With HSE06 with spin–orbit coupling, we obtain for holes in rock-salt CsH (space group Fm-3m) a thermopower at 600 K for a doping level of 1e+18 cm⁻³ of 663 μV K⁻¹, a thermopower at 600 K for a doping level of 1e+19 cm⁻³ of 465 μV K⁻¹, a thermopower at 600 K for a doping level of 1e+20 cm⁻³ of 271 μV K⁻¹ and a thermopower at 600 K for a doping level of 1e+21 cm⁻³ of 109 μV K⁻¹.

Calculations on electrons in CdZnS2 (space group I-42d) with HSE06 with spin–orbit coupling yield a thermopower at 600 K for a doping level of 1e+18 cm⁻³ of -370 μV K⁻¹, a thermopower at 600 K for a doping level of 1e+19 cm⁻³ of -184 μV K⁻¹ and a thermopower at 600 K for a doping level of 1e+20 cm⁻³ of -58 μV K⁻¹.

Calculations on holes in AgTiVO₅ (space group C2/c) with HSE06 with spin–orbit coupling (remark: The holes are so heavy that they may hop rather than move in bands, which the calculation assumes) yield a thermopower at 600 K for a doping level of 1e+18 cm⁻³ of 795 μV K⁻¹, a thermopower at 600 K for a doping level of 1e+19 cm⁻³ of 596 μV K⁻¹, a thermopower at 600 K for a doping level of 1e+20 cm⁻³ of 398 μV K⁻¹ and a thermopower at 600 K for a doping level of 1e+21 cm⁻³ of 195 μV K⁻¹.

Calculations on electrons in C₁₂H₆N₄O₂Zn (space group Pc) with HSE06 with spin–orbit coupling yield a thermopower at 600 K for a doping level of 1e+18 cm⁻³ of -736 μV K⁻¹, a thermopower at 600 K for a doping level of 1e+19 cm⁻³ of -538 μV K⁻¹, a thermopower at 600 K for a doping level of 1e+20 cm⁻³ of -338 μV K⁻¹ and a thermopower at 600 K for a doping level of 1e+21 cm⁻³ of -131 μV K⁻¹.

With HSE06 with spin–orbit coupling, we obtain for electrons in NaSb (space group P2₁/c) a thermopower at 600 K for a doping level of 1e+18 cm⁻³ of -532 μV K⁻¹, a thermopower at 600 K for a doping level of 1e+19 cm⁻³ of -337 μV K⁻¹, a thermopower at 600 K for a doping level of 1e+20 cm⁻³ of -169 μV K⁻¹ and a thermopower at 600 K for a doping level of 1e+21 cm⁻³ of -71 μV K⁻¹.

Calculations on holes in Rb2BaMo2O8 (space group R-3m) with r2SCAN with spin–orbit coupling (remark: The holes are so heavy that they may hop rather than move in bands, which the calculation assumes) yield a thermopower at 600 K for a doping level of 1e+18 cm⁻³ of 837 μV K⁻¹, a thermopower at 600 K for a doping level of 1e+19 cm⁻³ of 639 μV K⁻¹, a thermopower at 600 K for a doping level of 1e+20 cm⁻³ of 441 μV K⁻¹ and a thermopower at 600 K for a doping level of 1e+21 cm⁻³ of 246 μV K⁻¹.

Calculations on electrons in CdAlBiTe (space group R3m) with r2SCAN with spin–orbit coupling (remark: The undoped crystal's own electrons and holes change the coefficient by 10 μV/K or more up to 10¹⁸ per cm³ at 600 K and up to 10¹⁸ at 900 K, and the second set's often at heavier doping and lower temperature too. Those values hang on the gap, and on giving electrons and holes the same relaxation time. r2SCAN can close a real gap. HSE06 gives these bands a gap of 0.08 eV) yield a thermopower at 600 K for a doping level of 1e+18 cm⁻³ of -77 μV K⁻¹ and a thermopower at 600 K for a doping level of 1e+19 cm⁻³ of -74 μV K⁻¹.

Calculations on electrons in α-BeSO₄ with r2SCAN with spin–orbit coupling yield a thermopower at 600 K for a doping level of 1e+18 cm⁻³ of -516 μV K⁻¹, a thermopower at 600 K for a doping level of 1e+19 cm⁻³ of -320 μV K⁻¹ and a thermopower at 600 K for a doping level of 1e+20 cm⁻³ of -141 μV K⁻¹.